DFT results

Task: estimate the r2SCAN meta-GGA result for Te substituting for S (site 2 of 2) in Y8C3NS4 in R-3m (1 in 8).
Answer: density of states within about 0.4 eV of the Fermi energy 0.150 states/eV per atom

Task: estimate the DFT (PBEsol) result for Ga-site Pb in CrPt6Ga intermetallic in P4/mmm, No. 123 (1 of 4 replaced).
Answer: density of states within about 0.4 eV of the Fermi energy 0.923 states/eV per atom, spin polarization near the Fermi level 46.13 %, total spin magnetic moment of the cell 9.979 Bohr magnetons and maximum atom-resolved spin moment 2.613 Bohr magnetons

Task: estimate the HSEsol result for S-site As (site 1 of 3) in titanium indium sulfide Ti3InS6 in P-3m1, No. 164 (1 of 18 replaced).
Answer: density of states within about 0.4 eV of the Fermi energy 0.245 states/eV per atom

Q: What does WC give for Ir-site In in L12 TaIr3 (1 of 24 replaced)?
A: The density of states within about 0.4 eV of the Fermi energy is 0.393 states/eV per atom.

Task: estimate the GAM result for TaMo3Se7Te in P1, No. 1.
Answer: density of states within about 0.4 eV of the Fermi energy 0.361 states/eV per atom

Task: estimate the HISS result for Zn-site Al in Cu4Zn3 intermetallic in R-3, No. 148 (1 of 12 replaced).
Answer: density of states within about 0.4 eV of the Fermi energy 0.207 states/eV per atom

Task: estimate the HSE06 hybrid DFT result for a neutral Rh-on-Ag antisite in Rh2AgGa2 in P4/mbm (30-atom cell).
Answer: density of states within about 0.4 eV of the Fermi energy 0.322 states/eV per atom

Task: estimate the HSE06 hybrid DFT result for Mg6AgAl in Fmmm.
Answer: density of states within about 0.4 eV of the Fermi energy 0.329 states/eV per atom

Q: What does r2SCAN+D3(BJ) give for Bi substituting for S (site 2 of 3) in MoVS3Se in Pmm2 (1 in 12)?
A: The density of states within about 0.4 eV of the Fermi energy is 0.500 states/eV per atom.

Task: estimate the DFT (PBEsol) result for the calcium iridium indium germanide Ca3IrIn3Ge2 in P31m, No. 157.
Answer: density of states within about 0.4 eV of the Fermi energy 0.514 states/eV per atom

Task: estimate the HSE12s result for In substituting for Ge in A15 Mo3Ge in Pm-3n (1 in 8) (remark: doubtful: the average over energy may be far from the value at the Fermi level itself, and can even change the other way).
Answer: density of states within about 0.4 eV of the Fermi energy 0.410 states/eV per atom

Task: estimate the HSE12s result for the hafnium iron germanide HfFe4Ge2 in P42/mnm, No. 136.
Answer: density of states within about 0.4 eV of the Fermi energy 0.415 states/eV per atom, spin polarization near the Fermi level -58.51 % and maximum atom-resolved spin moment 3.218 Bohr magnetons